Computed values

Crystal & Space group & Theory & Remark & Result \\
\hline
hexagonal La$_3$CoAl$_3$Si$_2$ & P$\bar{6}$2m, #189 & PET-OMat-S (machine-learned potential) & - & lowest optical-branch frequency at the BZ center (negative for an imaginary mode) 99.51 cm-1 \\
monoclinic In$_2$GaAlSe$_6$ & C2/c, #15 & DFT-PBEsol & - & lowest optical-branch frequency at the BZ center (negative for an imaginary mode) 28.73 cm-1 \\
Pt5Pd3 & P4/mmm & MACE-MPA-0 (machine-learned potential) & - & lowest optical-branch frequency at the BZ center (negative for an imaginary mode) 42.21 cm-1 \\
tetragonal NiNbO$_4$ & I4$_1$md, #109 & DFT-PBEsol & - & lowest optical-branch frequency at the BZ center (negative for an imaginary mode) 90.66 cm-1 \\
rhombohedral RbNbCl$_6$ & R$\bar{3}$, #148 & DFT-PBEsol & - & lowest optical-branch frequency at the BZ center (negative for an imaginary mode) 39.97 cm-1; average high-frequency dielectric constant 3.786; directionally averaged long-wavelength refractive index 1.946; double refraction (n$_e$ − n$_o$) 0.005 \\
tetragonal ScRuIn & I4mm, #107 & DFT-PBEsol & - & lowest optical-branch frequency at the BZ center (negative for an imaginary mode) 145.1 cm-1 \\
Lu2O2Se & P63/mmc & DFT-PBEsol & - & lowest optical-branch frequency at the BZ center (negative for an imaginary mode) 56.65 cm-1; average high-frequency dielectric constant 5.878; directionally averaged long-wavelength refractive index 2.424 \\
rhombohedral LiRuO$_3$ & R3c, #161 & DFT-PBEsol & - & lowest optical-branch frequency at the BZ center (negative for an imaginary mode) 169.3 cm-1 \\
tetragonal IrCo$_2$Al & P4/mmm, #123 & MACE-MPA-0 (machine-learned potential) & doubtful: it relaxed to a cell whose proportions differ from the given one's by over 8% & lowest optical-branch frequency at the BZ center (negative for an imaginary mode) 123.0 cm-1 \\
monoclinic ordered In$_{0.5}$Al$_{0.5}$S & C2, #5 & DFT-PBEsol & - & lowest optical-branch frequency at the BZ center (negative for an imaginary mode) 28.34 cm-1 \\
BaMgAgGa & R3m & DFT-PBEsol & - & lowest optical-branch frequency at the BZ center (negative for an imaginary mode) 61.56 cm-1 \\
tetragonal Ga$_2$SiSe & I$\bar{4}$2d, #122 & PET-OMat-S (machine-learned potential) & - & lowest optical-branch frequency at the BZ center (negative for an imaginary mode) 76.56 cm-1 \\